Computed values

| formula | symmetry | method | result |
|---|---|---|---|
| CsNpPuO$_6$ | C2/m | r2SCAN+U | site-projected magnetic moment of Pu 2.77 μB |
| V$_2$CrNi | P4/mmm | r²SCAN | site-projected magnetic moment of V 1.26 μB; site-projected magnetic moment of Cr -1.60 μB; site-projected magnetic moment of Ni 0.56 μB |
| BaBeNpN$_3$ | P$\bar{1}$ | r²SCAN | site-projected magnetic moment of Np 1.81 μB |
| AgMnIrO$_6$ | P$\bar{3}$1c | r²SCAN | site-projected magnetic moment of Mn 2.39 μB; site-projected magnetic moment of Ir -0.69 μB; site-projected magnetic moment of O -0.11 μB |
| CuNi2Se4 | Fd-3m | r²SCAN | site-projected magnetic moment of Cu -0.03 μB; site-projected magnetic moment of Ni 0.59 μB |
| BaYbIr$_2$N$_2$ | P$\bar{4}$m2 | r²SCAN | site-projected magnetic moment of Yb 0.43 μB |
| V6CrFe5 | Immm | r²SCAN | site-projected magnetic moment of Cr 1.94 μB |
| CuMn$_2$CrO$_6$ | P1 | r2SCAN+U | site-projected magnetic moment of Cu -0.65 μB; site-projected magnetic moment of Cr 2.32 μB |
| Cs$_3$Cu$_2$MnCl$_9$ | P$\bar{3}$m1 | r2SCAN+U+rVV10 | site-projected magnetic moment of Cu -0.42 μB; site-projected magnetic moment of Mn 4.25 μB |
| Cm$_2$SiBr$_2$ | P$\bar{3}$m1 | r2SCAN+rVV10 | Cm local moment m$_{Cm}$ 6.78 μB; site-projected magnetic moment of Si -0.15 μB |
| VNi$_9$In$_2$ | P4/mmm | r²SCAN | site-projected magnetic moment of V -0.11 μB |
| HfVAl$_6$ | P4/mmm | r²SCAN | site-projected magnetic moment of V 0.14 μB |
| K$_2$NaUBr$_8$ | P2/m | r2SCAN+U | site-projected magnetic moment of U 1.26 μB |
| RaNp$_2$F$_{11}$ | Ibam | r2SCAN+U | site-projected magnetic moment of Np 2.17 μB |
| Co2NiRh | I-4m2 | r²SCAN | site-projected magnetic moment of Ni 0.81 μB; site-projected magnetic moment of Rh 0.93 μB |
| Sr$_2$MnGaSe$_5$ | Cmc2$_1$ | r2SCAN+rVV10 | site-projected magnetic moment of Mn 3.97 μB |
| Ce2AmO6 | P-3m1 | r²SCAN | site-projected magnetic moment of Ce 0.04 μB; site-projected magnetic moment of Am 4.82 μB |
| MnNiCuGa | F-43m | r²SCAN | site-projected magnetic moment of Mn 3.61 μB; site-projected magnetic moment of Ni 0.25 μB; site-projected magnetic moment of Cu 0.04 μB; site-projected magnetic moment of Ga -0.07 μB |
| Mn$_3$Co$_4$Ge | I4/mmm | r²SCAN | site-projected magnetic moment of Co 1.08 μB; site-projected magnetic moment of Ge -0.07 μB |
| Mn$_3$OF$_5$ | C2/m | r2SCAN+U | site-projected magnetic moment of O -0.08 μB |
| CaEu2OsO6 | P21/c | r²SCAN | site-projected magnetic moment of Eu 6.30 μB; site-projected magnetic moment of Os -1.37 μB |
| K$_5$Cd$_3$F$_{12}$ | P$\bar{6}$2m | r²SCAN | site-projected magnetic moment of Cd 0.07 μB |
| Rh$_2$SbO$_6$ | P4$_2$/mnm | r²SCAN | site-projected magnetic moment of Rh 0.26 μB |
| FePtCu | Imm2 | r²SCAN | site-projected magnetic moment of Fe 3.26 μB; site-projected magnetic moment of Pt 0.32 μB; site-projected magnetic moment of Cu 0.07 μB |
| CsLiRuF$_6$ | P312 | r²SCAN | site-projected magnetic moment of Ru 1.20 μB; site-projected magnetic moment of F 0.06 μB |
| K2MnUTe4 | P2/m | r2SCAN+rVV10 | site-projected magnetic moment of Mn 4.52 μB; site-projected magnetic moment of U 2.28 μB |
| C22H32CuF2N4O6 | P-1 | r2SCAN+rVV10 | site-projected magnetic moment of Cu 0.63 μB |
| α-Na$_2$CuP$_2$O$_7$ | - | r2SCAN+U | site-projected magnetic moment of Cu 0.74 μB |
| MoFeNiRh | I$\bar{4}$m2 | r²SCAN | site-projected magnetic moment of Mo -0.37 μB; site-projected magnetic moment of Fe 2.86 μB; site-projected magnetic moment of Ni 0.23 μB; site-projected magnetic moment of Rh 0.13 μB |
| NiVSe$_4$ | P2/m | r2SCAN+rVV10 | site-projected magnetic moment of Ni 0.37 μB; site-projected magnetic moment of V 1.30 μB |
| V(C4O4)(OH)·3H2O | P-1 | r2SCAN+U+rVV10 | site-projected magnetic moment of V 1.54 μB |
| MnRhIrO$_6$ | P$\bar{3}$1c | r2SCAN+U | site-projected magnetic moment of Mn 3.69 μB; site-projected magnetic moment of Rh -0.47 μB; site-projected magnetic moment of Ir -0.81 μB; site-projected magnetic moment of O -0.23 μB |